| formula | symmetry | system | theory | remark | result |
|---|---|---|---|---|---|
| HgMgSeTe | R3m | +2.25% shear strain between [11-20] and [0001] | CHGNet 0.3.0+D3(BJ) (machine-learned potential) | doubtful: it relaxed to a cell whose proportions differ from the given one's by over 8% | strain energy per atom -1.322 meV atom⁻¹; τ_shear -0.182 GPa |
| C₂TaV | R3̄m, No. 166 | +2% biaxial strain in the (10-10) plane | PET-OMAD-S (machine-learned potential) | - | strain energy per atom 12.87 meV atom⁻¹; average in-plane stress (tensile positive) 10.47 GPa |
| NbP₂Ta | Pc, No. 7 | +2% biaxial strain in the (001) plane, other dimensions held | PBEsol | - | strain energy per atom 19.54 meV atom⁻¹; average in-plane stress (tensile positive) 9.659 GPa |
| B₂CoMnPt₂ | Cm, No. 8 | +1.2% biaxial strain in the (001) plane | SevenNet-l3i5 (machine-learned potential) | - | strain energy per atom 3.183 meV atom⁻¹; average in-plane stress (tensile positive) 3.728 GPa |
| AlIn₃N₆Sc₂ | P1, No. 1 | +1.5% biaxial strain in the (010) plane, other dimensions held | PBE | - | strain energy per atom 5.715 meV atom⁻¹; average in-plane stress (tensile positive) 4.287 GPa |
| Bi4Si3O12 | I-43d | +1.6% uniaxial strain along [001], other dimensions held | PET-MAD-S 1.6 (machine-learned potential) | - | strain energy per atom 1.486 meV atom⁻¹; uniaxial stress (tension positive) 2.024 GPa |
| Ge₂Si | P3m1, No. 156 | +1.5% uniaxial strain along [11-20], other dimensions held | PET-MAD-S 1.6 (machine-learned potential) | - | strain energy per atom 1.906 meV atom⁻¹; uniaxial stress (tension positive) 1.903 GPa |
| TiTaAl6 | P4/mmm | +0.5% biaxial strain in the (001) plane | EAM (force field) | - | strain energy per atom 0.138 meV atom⁻¹; average in-plane stress (tensile positive) 0.328 GPa |
| Al₃GaO₆ | R3, No. 146 | +1.5% biaxial strain in the (11-20) plane | PBEsol | - | strain energy per atom 5.309 meV atom⁻¹; average in-plane stress (tensile positive) 6.605 GPa |
| PF5 | P63/mmc | +4.5% shear strain between [1-100] and [0001] | SevenNet-l3i5+D3(BJ) (machine-learned potential) | - | strain energy per atom 0.226 meV atom⁻¹; τ_shear 0.114 GPa |
| CoFe₃Ni | Fmm2, No. 42 | -2.4% biaxial strain in the (100) plane | MEAM (force field) | - | strain energy per atom 2.188 meV atom⁻¹; average in-plane stress (tensile positive) -0.797 GPa |
| Li2TaNbO6 | R3 | +0.8% uniaxial strain along [11-20] | PBEsol | - | strain energy per atom 0.281 meV atom⁻¹; uniaxial stress (tension positive) 1.500 GPa |
| Cd₇Se₈Zn | P3m1, No. 156 | +3.6% shear strain between [11-20] and [0001] | Stillinger-Weber (force field) | - | strain energy per atom 2.981 meV atom⁻¹; τ_shear 0.989 GPa |
| kappa-Al₂O₃ | - | +2.4% biaxial strain in the (010) plane, other dimensions held | PET-OMat-S (machine-learned potential) | - | strain energy per atom 14.74 meV atom⁻¹; average in-plane stress (tensile positive) 9.912 GPa |
| InGaAl2N4 | P-42m | +2% uniaxial strain along [100], other dimensions held | PBE | - | strain energy per atom 3.510 meV atom⁻¹; uniaxial stress (tension positive) 4.788 GPa |
| NbP | I4₁md, No. 109 | -1% uniaxial strain along [001] | LDA | - | strain energy per atom 1.208 meV atom⁻¹; uniaxial stress (tension positive) -2.335 GPa |
| stannite Cu₂Se₄SnZn | - | +1% biaxial strain in the (100) plane | HSEsol | doubtful: it includes the strain energy of another functional's geometry | strain energy per atom 4.912 meV atom⁻¹ |
| AsCaIMg | Pmm2, No. 25 | +1.5% biaxial strain in the (001) plane, other dimensions held | MACE-MPA-0 (machine-learned potential) | - | strain energy per atom 3.078 meV atom⁻¹; average in-plane stress (tensile positive) 0.871 GPa |
| Br₄CdHg | - | 2D sheet, +3.2% uniaxial strain in its plane, at right angles to a shortest lattice vector, other dimensions held | CHGNet 0.3.0 (machine-learned potential) | doubtful: it relaxed to a cell whose proportions differ from the given one's by over 8% | strain energy per atom 0.745 meV atom⁻¹; σ_2D (uniaxial, tensile positive) 0.137 N/m |
| In7PAs6 | R3 | +1.5% biaxial strain in the (11-20) plane | PBEsol | - | strain energy per atom 3.865 meV atom⁻¹; average in-plane stress (tensile positive) 1.506 GPa |
| BCoFe | Ima2, No. 46 | +0.75% biaxial strain in the (001) plane | PET-OMat-S (machine-learned potential) | - | strain energy per atom 1.333 meV atom⁻¹; average in-plane stress (tensile positive) 3.165 GPa |
| Ga₂HgS₄ | Ama2, No. 40 | -1.2% biaxial strain in the (001) plane | PBEsol | - | strain energy per atom 1.037 meV atom⁻¹; average in-plane stress (tensile positive) -0.537 GPa |
| CaO₃Sr₂ | P3̄m1, No. 164 | +1.2% biaxial strain in the (0001) plane | rigid-ion Morse (force field) | - | strain energy per atom 1.880 meV atom⁻¹; average in-plane stress (tensile positive) 1.549 GPa |
| CoFeGa₂ | P4/mmm, No. 123 | -3.6% uniaxial strain along [110], other dimensions held | PBEsol | doubtful | strain energy per atom 18.87 meV atom⁻¹ |